Computed values

TcK₅O₆ in C2/m
functional: r2SCAN shifted to the HSE06 gap
RI (long-wavelength limit): 2.05
electronic dielectric constant: 4.22
real refractive index (589 nm): 2.22
long-wavelength Δn: 0.023
birefringence at 589 nm: 0.033
Abbe value: 7.4

Sn₂AuCa₃ in P4/mmm
functional: r2SCAN
average net Bader charge per Ca atom: 1.35 e
average net Bader charge per Au atom: -1.42 e
average net Bader charge per Sn atom: -1.31 e

AuIr₄Sc₅ in P4/mmm
functional: r2SCAN
plasma energy ħω_p: 4.36 eV
rms band velocity at the Fermi level: 6.86 ×10⁵ m/s
resistivity–mean free path product (ρλ): 18.9 ×10⁻¹⁶ Ω m²
smallest principal plasma frequency: 4.17 eV
max. plasma freq.: 4.73 eV
resistivity × MFP along the best axis: 15.3 ×10⁻¹⁶ Ω m²

Cd2ZnPuO6 in R3
functional: r2SCAN shifted to the HSE06 gap
theoretical absorption edge offset above Eg: 0.03 eV
optical absorption edge at 10 μm⁻¹ (direct transitions only): 3.57 eV
direct optical absorption coefficient α at λ = 589 nm: 0.00 per μm
ideal solar conversion efficiency of a 0.5 micron thick PV cell without phonon-assisted absorption: 7.3 %

Pa₂Na₂RbO₇ in I4/mmm
functional: r2SCAN
net spin moment with SOC: 0.00 μB per formula unit

Bi₄AgF₁₃ in I-4
functional: r2SCAN
electron DOS effective mass: 9.5 m_e
Nc at 300 K: 7.3e+20 per cm³
energy offset of the second conduction band from the first: 0.35 eV
effective mass of holes: 44 m_e
density-of-states mass md* for holes: 36 m_e
NV (300 K): 5.5e+21 per cm³

Mg₂Y₃C in Cmmm
functional: r2SCAN
C11: 116 GPa
C12: 32.2 GPa
C13: 30.7 GPa
C22: 74.6 GPa
C23: 15.8 GPa
C33: 102 GPa

BiRh₄Y in F-43m
functional: r2SCAN
ε1 at 633 nm: -13
dielectric loss factor ε″ at 633 nm wavelength: 25

CdP2O6 in P212121
functional: r2SCAN
Cd 4d orbital occupancy per atom: 10
Cd 4d-band center vs. VBM (occupied states): -5.53 eV
P 3p orbital occupancy per atom: 1.1
P 3p-band center vs. VBM (occupied states): -5.67 eV
O 2p orbital occupancy per atom: 5.1
O 2p-band center vs. VBM (occupied states): -2.83 eV

KBiCu2F8 in I422
functional: r2SCAN
volume per atom: 14.2 Å³ per atom

SnNiTe₄ in P2/m
functional: r2SCAN+rVV10
CIELAB lightness L*: 82
CIELAB red-green coordinate a*: -1
b* value: 4
C*: 4

Mn₃V₂Ti in P4/mmm
functional: r2SCAN
electric field gradient (EFG) Vzz at titanium nuclei: -0.31 ×10²¹ V/m²
ηQ(Ti): 0.00
magnitude of the Ti quadrupole coupling constant: 1.84 MHz
highest ν_NQR(Ti): 0.395 MHz
electric field gradient (EFG) Vzz at vanadium nuclei: -0.25 ×10²¹ V/m²
ηQ(V): 0.00